1. the reaction AlH2(acac)* → AlH2* + acac* on Al/Cu-terminated θ-CuAl2(101), acac: acetylacetonate: optB88-vdW//rev-vdW-DF2 (remark: this method puts whole depositions too far uphill) reaction energy at infinite separation of the adsorbed species 0.68 eV
2. gaseous InC7H16N in the saturated vapor over solid In2(C5H10N)2(Me)4 (C5H10N has SMILES [NH-]C1CCCC1), molecular crystal, space group P21, hypothetical packing copied from the Al analogue: PBE0-D4//rev-vdW-DF2 (remark: the same calculation in rev-vdW-DF2 missed its lab check on differences between like compounds; melting and decomposition are ignored; this method overstates metal-organics' vapor pressures, on average over tenfold; the real compound may be bridged, and far less volatile) mol. frac. at temp. where VP is 1 Torr 2.8e-09
3. Ga3AlP4 (P-43m), Ge on P's site, an ordered alloy, in the growth that favours it most, with chemical potentials relative to the elements of 0 eV for Ge and -1.05 eV for P: r²SCAN with HSE06 band edges (remark: the defect may not keep this charge in a larger cell; not checked against measurements) E_f(q = +2, EF = E_VBM) 1.45 eV
4. RhSi (Pnma), randomly placed Cl atoms on Si sites, 6.0 per 100 lattice sites, or 12% of the Si sites: PBEsol (remark: a cell changed shape, which a film might not allow) typical spacing from one chlorine atom to the closest other chlorine atom 3.27 Å, typical interatomic distance from chlorine to the closest silicon atom 2.93 Å, typical interatomic distance from chlorine to the closest rhodium atom 2.39 Å, typical spacing from one silicon atom to the closest other silicon atom 2.70 Å, typical interatomic distance from silicon to the closest rhodium atom 2.38 Å, typical spacing from one rhodium atom to the closest other rhodium atom 2.81 Å
5. 4H-SiC/SiO₂ heterostructure formed on the polar faces, Si atom (bonded to 3 C at 1.87 to 2.01 Å; 1.8 Å from the defect's centre; 3.5 Å into the 4H-SiC from the interface at the Si face (0001) of 4H-SiC) at a C vacancy (charge 0; 3.8 Å into the 4H-SiC from the interface at the Si face (0001) of 4H-SiC) in a stack: r²SCAN ΔSCF on HSE06 geometries (remark: atoms' shifts narrowly missed their lab check; one small model of the interface; the frozen core made Si's shifts 12% too large in test molecules) shift in the silicon 2p core-electron binding energy from its mean inside the pristine 4H-SiC -0.14 eV
6. initially bare Si(100), with buckled dimers (p(2×2)), after adding 10.2 Cl per nm², one impact of a neutral 15 eV Ar atom, incident along the normal, on a line that passes 1.55 Å from Cl 0.7 Å below the top and 1.81 Å from Cl 1.9 Å below the top, slab at 0 K, depths below the host's highest atom, negative above it: r²SCAN molecular dynamics (remark: the total energy wasn't well conserved; one trajectory, not a mean) PE gain (t = 43.7 fs) 3.78 eV, PE gain (t = 55.7 fs) 4.64 eV, PE gain (t = 138.7 fs) 9.83 eV, PE gain (t = 297.7 fs) 7.48 eV, PE gain (t = 423.7 fs) 7.38 eV, PE gain (t = 555.7 fs) 4.84 eV
7. clean θ-TaN(0001) (Ta-terminated), ordered monolayer of the carboxylic acid C9H18O2 (R-COOH → RCOO* + ½ H2, R = octyl): BEEF-vdW on rev-vdW-DF2 geometries (remark: this kind of calculation missed its lab check; at one density or more, a carboxylate has bent over, and binds through its carbon too) surface coverage that minimizes the energy per molecule (out of 3.84, 4.48 and 5.38) 3.84 molecules/nm²
8. wurtzite zinc oxide, vanadium substituting for zinc, most stable geometry for each charge state: r²SCAN (remark: not checked against measurements) lowest principal value of the elastic dipole tensor for q = +1, EF = E_VBM (positive = expansive) 1.8 eV, middle of the three eigenvalues of the elastic dipole P, charge state q = +1, Fermi level pinned at the VBM, P > 0 for expansion 3.5 eV, largest principal value of the elastic dipole tensor in charge state +1 with the Fermi level at the VBM (positive for lattice expansion) 3.5 eV
9. isolated Mo adatom on Al(111) whose top layer contains Pd at a fraction of 1/4: r²SCAN+rVV10 (remark: not checked against measurements; the adatom is partly embedded, or the surface buckles under it; functionals disagree on its spin; the added element's arrangement is assumed) activation energy for adatom hopping along the easiest direction 0.781 eV, activation energy for adatom exchange with a surface atom 0.044 eV
10. cubic cobalt disilicide (#225), sulfur atoms randomly occupying silicon lattice sites, Si-site fraction 4%, overall site fraction 2.9/100: PBEsol typical spacing from one sulfur atom to the closest other sulfur atom 4.16 Å, typical interatomic distance from sulfur to the closest cobalt atom 2.19 Å, typical interatomic distance from sulfur to the closest silicon atom 2.70 Å, typical spacing from one cobalt atom to the closest other cobalt atom 3.71 Å, typical interatomic distance from cobalt to the closest silicon atom 2.28 Å, typical spacing from one silicon atom to the closest other silicon atom 2.62 Å
11. bare zinc-blende ZnS(110), etch step Br2(g) → Br (on 1 S) + Br (on 2 Zn) (Br2 breaking its Br-Br bond), 1.22 nm² cell: transition-state theory on ωB97M-V//r²SCAN+rVV10 (remark: not checked against measurements; a lower path may exist) log10 of the reaction rate per free site (s⁻¹) from the gas at 1 Torr and 600 °C 4.3
12. Ge at the Ru(0001)/β-Si₃N₄(0001) coincidence interface, area per solute 1.58 nm², supercell with 25:3 surface cells, rotation angle 30°, in-plane strains in Si₃N₄ of 2.6% and 2.6%: RPBE (remark: the same calculation in r2SCAN missed its lab check; an idealized interface, with no sites tried inside the Si3N4; the fracture surfaces are metastable; includes a transfer of charge that parted faces wouldn't have) ΔW_sep per solute atom (Rice-Wang), solute on the Si₃N₄ fracture surface, negative for embrittlement 0.95 eV
13. HCl(ads) → Cl(ads) + H(ads) on PtSi(011) (Si termination, axes b < a < c) with 10.1 F nm⁻² preadsorbed, supercell area of 1.58 nm²: harmonic transition-state theory on r²SCAN+rVV10//rev-vdW-DF2 (remark: the same calculation in rev-vdW-DF2 missed its lab check on clean surfaces' barriers; the layer has a lower arrangement that the search missed; the barrier may be far too high, as the path may not begin at the reactant's lowest pose; the surface itself rearranges; counts from the reactant's rearranged layer; the top may be too high, as its layer is in a higher form than the reactant's; may include a further rebuilding of the surface; the saddle is mainly another motion than the bond's breaking) log10(sr) at 300 °C, with sr the reactive sticking coefficient without blocking by the layer -5.6
14. fluorinated β-Ga2O3(010), with 11.6 F per nm², ligand transfer F* + AlCl(CH3)2 → Cl* + AlF(CH3)2, which hands Cl to a top Ga atom (originally bonded to 3 F and 2 O), 1.37 nm² cell: rev-vdW-DF2//r²SCAN+rVV10 (remark: not checked against measurements; the surface is metastable, as it has a lower form) energy of the most strongly bound state found relative to the separated reactants -2.74 eV
15. amorphous SnO2, one Ne atom, at one cell's lowest site, centred 1.88 Å from the nearest atom of the undisturbed glass, closest contact Ne to O 2.38 Å: PBE0-D3(BJ) on r²SCAN+rVV10 geometries (remark: not checked against measurements; a learned potential made the glass) solution energy (relative to the free gas, negative if bound) 0.86 eV
16. reaction Ru(cyclo[CH2CHCHCHCHCH])(PhEt)* → Ru(PhEt)* + cyclo[CH2CHCHCHCHCH]* on Ru(10-11), PhEt: ethylbenzene: r²SCAN+rVV10//rev-vdW-DF2 (remark: this method puts whole depositions too far uphill; an adsorbate's ring lies on the surface, and has nearly left its metal) reaction energy at infinite separation of the adsorbed species -0.13 eV
17. attack of HCl on Sn(CH₃)(OH)₂-OSn(OH)₂CH₃ (a cluster representing a tin-oxo resist) that breaks the Sn–O bond in water, extra explicit H2O: 3, etchant: 1 mol/L, preassociated, pathway: metal binds incoming ligand first: LC-ωPBE-D3(BJ)/SMD//B3LYP-D4 (remark: this method missed its lab check; the vibrations don't confirm a saddle; the metal has fewer neighbors than in many solids, so may react far more easily than its film; the metal may hold too few waters; ωB97M-V's barriers on metals are below measured ones; forms with a further bridge, which can be much lower, were left out) ΔG‡ at 25 °C (maximum rise in G from the reactants or any prior minimum) 16.3 kJ mol⁻¹, log10 of the pseudo-first-order Eyring rate constant per bond in s⁻¹ at 25 °C and 1 mol/L preassociated etchant 9.9
18. amorphous indium-gallium oxide (1:2 In:Ga), Ga atom (bonded to 5 O; 3.33 Å from the defect) at interstitial H (charge -1; as H on metal; nearest metals Ga at 1.5 Å, Ga at 2.5 Å, Ga at 3.0 Å, Ga at 3.1 Å and Ga at 3.3 Å): HSE06 on r²SCAN geometries (remark: such values missed their lab check; a learned potential made the glass; usually not the lowest form at this charge) C_Q (e²qQ/h) of ⁷¹Ga -20.3 MHz
19. amorphous gallium-zinc oxide (1:1 Ga:Zn), O atom (bonded to 2 Ga and 1 Zn; 1.71 Å from the defect) at interstitial H (charge +1; as a hydroxyl; nearest metals Zn at 2.3 Å, Ga at 2.6 Å, Ga at 2.6 Å, Zn at 2.6 Å and Zn at 2.7 Å): r²SCAN (remark: not checked against measurements; a learned potential made the glass; without the cell's charged background, about 0.2 eV higher per unit of positive charge; with the core hole its sign may differ) initial-state oxygen 1s core-electron binding energy minus its mean value in the film without defects 0.70 eV, O 1s binding energy shift in the initial-state approximation, relative to the same atom without the defect 0.67 eV
20. additional silver atom in the amorphous HfSiO₄ matrix, cell average, taking the minimum-energy configuration from each cell: r²SCAN (remark: not checked against measurements; a learned potential made the glass) transition level ε(2+/+) measured from the VBM 0.09 eV, transition level ε(+/-) measured from the VBM 3.52 eV
21. amorphous gallium-zinc oxide (2:1 Ga:Zn), Ga atom (bonded to 4 O at 1.81 to 1.94 Å) (the lower in coupling of 2 such), non-defective cell, melt-quench realization 7: LAK on r²SCAN geometries (remark: such values missed their lab check; a learned potential made the glass) C_Q (e²qQ/h) of ⁷¹Ga 18.4 MHz
22. the aqueous cleavage of the Si-Si bond of SiH2-SiH2 in the ring SiH2(SiH2)5 (a cluster model of amorphous silicon) by F⁻, 3 further explicit waters, etchant at 1 mol/L, associative path: ωB97M-V/SMD//B3LYP-D4 (remark: this method missed its lab check; no saddle was found, so a constrained structure stands in for it) electronic energy of TS2 (Si–Si bond cleavage) relative to separated reactants 26.9 kJ mol⁻¹, TS3 electronic energy referenced to the free reactants (Si-O bond-forming step) 25.6 kJ mol⁻¹
23. V_O+2H complex in a-InGaZnO (In:Ga:Zn = 3:2:1), site-averaged value: HISS + transition-state theory with r²SCAN prefactors (remark: a learned potential made the glass; not checked against measurements; in r2SCAN it would probably ionise first at some sites) log10 of the rate per second for two H on metal sites converting to one H on metal and a hydroxyl, lowest-barrier path, charge 0, at 100 °C -5.0, log10 of the rate per second for two H on metal sites converting to one H on metal and a hydroxyl, lowest-barrier path, charge 0, at 250 °C 0.1, log10 of the rate per second for two H on metal sites converting to one H on metal and a hydroxyl, lowest-barrier path, charge 0, at 400 °C 3.0
24. amorphous In-Ga-Zn oxide (In:Ga:Zn = 1:3:2), O atom (neighbours Ga at 1.87 Å (which has 4 O), Zn at 1.88 Å (3 O), In at 2.07 Å (5 O); 3.83 Å from the defect) at an O vacancy (charge 0; the missing O was bonded to 2 In, 1 Ga and 1 Zn; nearest metals In at 1.8 Å, Zn at 1.9 Å, In at 2.3 Å, Zn at 3.2 Å and Ga at 3.2 Å), 1 eV broadening, energy scale calibrated to ZnO's measured peak: r²SCAN with a full core hole (remark: not checked against measurements; a learned potential made the glass; includes a lasting rearrangement of the glass) O K-edge XANES peak height (absolute cross section, peak 1 of 2) 1.04 Mb, cross section at the 2nd of 2 maxima in the O K-edge NEXAFS 0.74 Mb